Calculated properties

compound	space group	theory	net moment [μB/atom]
CaCrBr6	R-3	r2SCAN+SOC	0.26
GdCuO2	R-3m	DFT-r2SCAN	1.75